{"compound": "aqueous Si–Si bond cleavage in Si(SiH3)2(OH)-SiH3 (a cluster model of silicon) by H2O with the assistance of NH3", "system": "direct reaction in 1 M etchant without forming an adduct, 3 extra explicit solvent waters", "method": "PBE0-D3(BJ)/SMD//B3LYP-D4", "remark": "this method missed its lab check", "Gibbs energy of activation at 25 °C taken as the largest increase from the reactants or any preceding minimum [kJ mol⁻¹]": 60.9, "log₁₀(k_TST/s⁻¹) per bond (25 °C, [etchant] = 1 M)": 2.1}
{"compound": "aqueous-phase scission of the germanium–silicon bond in Ge(SiH3)(OH)2-SiH3 (a molecular model for SiGe) by the OH⁻ ion", "system": "2 added explicit waters, c(etchant) = 1 mol/L, along the associative path", "method": "r2SCAN-D4/SMD//B3LYP-D4", "remark": "this method missed its lab check; ωB97M-V's barriers for Ge and SiGe are far above those from measured etch rates", "Gibbs energy of activation at 25 °C taken as the largest increase from the reactants or any preceding minimum [kJ mol⁻¹]": 60.4, "log₁₀(k_TST/s⁻¹) per bond (25 °C, [etchant] = 1 M)": 2.2}
{"compound": "the aqueous cleavage of the Ge-Si bond of Ge(OH)-Si at a corner of a ten-atom cage cut from silicon and capped with H, as on a (111) face, with Si elsewhere (a cluster model of SiGe) by HF", "system": "3 further explicit waters, etchant at 1 mol/L, direct path with no adduct", "method": "ωB97M-V/C-PCM//B3LYP-D4", "remark": "this method missed its lab check; ωB97M-V's barriers for Ge and SiGe are far above those from measured etch rates", "Gibbs energy of activation at 25 °C taken as the largest increase from the reactants or any preceding minimum [kJ mol⁻¹]": 160.2, "log₁₀(k_TST/s⁻¹) per bond (25 °C, [etchant] = 1 M)": -15.3}
{"compound": "water-induced Si–Si bond scission in the Si(OH)3-SiH(SiH3)2 cluster model of silicon in aqueous solution", "system": "associative pathway in pure water, 3 extra explicit H2O", "method": "r2SCAN-D4/SMD//B3LYP-D4", "remark": "this method missed its lab check", "Gibbs energy of activation at 25 °C taken as the largest increase from the reactants or any preceding minimum [kJ mol⁻¹]": 74.2, "log10(k_Eyring/s⁻¹) per bond at 25 °C in pure water": -0.2}
{"compound": "the aqueous oxidation of the Si-Si bond of Si(SiH3)F2-SiH3 (a cluster model of silicon) by H2O2", "system": "1 further explicit water, etchant at 1 mol/L, an alternative to the lowest path found, one-step oxidation", "method": "ωB97M-V/SMD//B3LYP-D4", "remark": "this method missed its lab check", "Gibbs energy of activation at 25 °C taken as the largest increase from the reactants or any preceding minimum [kJ mol⁻¹]": 111.9}
{"compound": "aqueous oxidation of the Si-Si bond of Si(OH)3-SiH2BH3⁻ (a cluster model of boron-doped silicon) by peracetic acid", "system": "with 3 extra water molecules treated explicitly, 1 mol L⁻¹ etchant, oxidation via a multistep mechanism", "method": "r2SCAN-D4/SMD//B3LYP-D4", "remark": "this method missed its lab check", "Gibbs energy of activation at 25 °C taken as the largest increase from the reactants or any preceding minimum [kJ mol⁻¹]": 78.0, "log₁₀(k_TST/s⁻¹) per bond (25 °C, [etchant] = 1 M)": -0.9}
{"compound": "splitting of the silicon model compound Si(OH)3-SiH2F at the Si-Si bond by the F⁻ anion in water", "system": "1 M etchant, 3 more waters treated explicitly, associative channel, distinct from the lowest-lying path found", "method": "PBE0-D3(BJ)/SMD//B3LYP-D4", "remark": "this method missed its lab check", "Gibbs energy of activation at 25 °C taken as the largest increase from the reactants or any preceding minimum [kJ mol⁻¹]": 53.4}
{"compound": "the aqueous cleavage of the Si-C bond of Si(OH)F2-CH2SiH3 (a cluster model of SiC or SiCO) by water (helped by ethylenediamine)", "system": "3 further explicit waters, etchant at 1 mol/L, associative path", "method": "ωB97M-V/C-PCM//B3LYP-D4", "remark": "this method missed its lab check", "Gibbs energy of activation at 25 °C taken as the largest increase from the reactants or any preceding minimum [kJ mol⁻¹]": 138.4, "log₁₀(k_TST/s⁻¹) per bond (25 °C, [etchant] = 1 M)": -11.5}
{"compound": "Ge–Ge scission by F⁻ in aqueous media (germanium modeled as the Ge(GeH3)(OH)2–GeH3 cluster)", "system": "adduct-free direct alternative to the lowest reaction path identified, at 1 M etchant with 6 more explicit waters", "method": "r2SCAN-D4/SMD//B3LYP-D4", "remark": "this method missed its lab check; ωB97M-V's barriers for Ge and SiGe are far above those from measured etch rates", "Gibbs energy of activation at 25 °C taken as the largest increase from the reactants or any preceding minimum [kJ mol⁻¹]": 102.2}
{"compound": "Si-Si oxidation in the Si(SiH3)(OH)2-SiH3 silicon cluster model by H2O2(aq)", "system": "1 mol/L etchant, direct one-step oxidation, no extra explicit H2O", "method": "ωB97M-V/SMD//B3LYP-D4", "remark": "this method missed its lab check; probably too high, as this functional overestimates saddles with a long O-O bond", "Gibbs energy of activation at 25 °C taken as the largest increase from the reactants or any preceding minimum [kJ mol⁻¹]": 135.0, "log₁₀(k_TST/s⁻¹) per bond (25 °C, [etchant] = 1 M)": -10.9, "decimal logarithm of the second-order Eyring rate coefficient per bond in dm³ mol⁻¹ s⁻¹ at 25 °C and infinite dilution": -10.9}
{"compound": "aqueous cleavage of the Si-O bond of Si(OH)2F-OH by two HF", "system": "3 additional explicit water molecules, 1 M preassociated etchant, alternative associative pathway, not the lowest path found", "method": "PBE0-D3(BJ)/SMD//B3LYP-D4", "remark": "this method missed its lab check", "Gibbs energy of activation at 25 °C taken as the largest increase from the reactants or any preceding minimum [kJ mol⁻¹]": 47.2}
{"compound": "aqueous cleavage of the Si-O bond of SiF-O at a corner of the prism Si6O9, on the edge between its two triangles, whose other corners bear H (a cluster model of SiO2) by OH⁻", "system": "3 added explicit waters, c(etchant) = 1 mol/L, along the associative path", "method": "ωB97M-V/SMD//B3LYP-D4", "remark": "this method missed its lab check", "Gibbs energy of activation at 25 °C taken as the largest increase from the reactants or any preceding minimum [kJ mol⁻¹]": 46.8, "log₁₀(k_TST/s⁻¹) per bond (25 °C, [etchant] = 1 M)": 4.6, "decimal logarithm of the second-order Eyring rate coefficient per bond in dm³ mol⁻¹ s⁻¹ at 25 °C and infinite dilution": 4.6}
{"compound": "aqueous cleavage of the Si-H bond of Si(OH)-H on an edge of a ten-atom cage cut from silicon and capped with H, as on a (100) face (a cluster model of silicon) by HF with H3O⁺", "system": "3 additional explicit water molecules, 1 M preassociated etchant, alternative associative pathway, not the lowest path found", "method": "ωB97M-V/C-PCM//B3LYP-D4", "remark": "this method missed its lab check", "Gibbs energy of activation at 25 °C taken as the largest increase from the reactants or any preceding minimum [kJ mol⁻¹]": 95.4}
{"compound": "aqueous-phase scission of the titanium–oxygen bond in Ti(OH)F2-OTi(OH)3 (a molecular model for TiO2) by the OH⁻ ion", "system": "hydrolysis in 1 M etchant with 3 extra explicit solvent waters", "method": "ωB97M-V/C-PCM//B3LYP-D4", "remark": "this method missed its lab check; the metal has fewer neighbors than in many solids, so may react far more easily than its film; the metal may hold too few waters; ωB97M-V's barriers on metals are below measured ones; forms with a further bridge, which can be much lower, were left out", "Gibbs energy of activation at 25 °C taken as the largest increase from the reactants or any preceding minimum [kJ mol⁻¹]": 47.4, "log₁₀(k_TST/s⁻¹) per bond (25 °C, [etchant] = 1 M)": 4.5}
{"compound": "aqueous oxidation of the Si-Si bond of SiH2(NH2)-SiH3 (a cluster model of silicon-rich nitride) by HO2⁻", "system": "pathway other than the lowest located, oxidation via two or more elementary steps, 3 additional waters treated explicitly, 1 molar etchant", "method": "r2SCAN-D4/SMD//B3LYP-D4", "remark": "this method missed its lab check", "Gibbs energy of activation at 25 °C taken as the largest increase from the reactants or any preceding minimum [kJ mol⁻¹]": 37.9}
{"compound": "the aqueous cleavage of the Si-N bond of SiF2-NH in the ring SiF2NH(SiH2NH)3 (a cluster model of silicon nitride) by OH⁻", "system": "3 further explicit waters, etchant at 1 mol/L, a second alternative to the lowest path found, associative path", "method": "r2SCAN-D4/SMD//B3LYP-D4", "remark": "this method missed its lab check; ωB97M-V's Si-N barriers are far below those from measured etch rates", "Gibbs energy of activation at 25 °C taken as the largest increase from the reactants or any preceding minimum [kJ mol⁻¹]": 54.6}